When HgS8 (C2) is calculated with r2SCAN+rVV10, the formation enthalpy is 0.13 eV per atom.
We ran DFT (r2SCAN) on hexagonal Mo2PtN (P63/mmc) and found that its bulk modulus K is 306 GPa.
When CsZr8Te9 (P-6m2) is calculated with DFT (r2SCAN), the average volume per atom is 26.1 A^3/atom.
We ran band alignment in G0W0 (on r2SCAN's bands) on the (010) surface plane of orthorhombic Cs2GeAs2 (Ibam) (remark: about 0.5 eV less on a face of like energy) and found that its G₀W₀ ionisation potential (IP) is 3.19 eV and its electron affinity χ of the lowest-energy surface from G_0W_0 is 1.21 eV.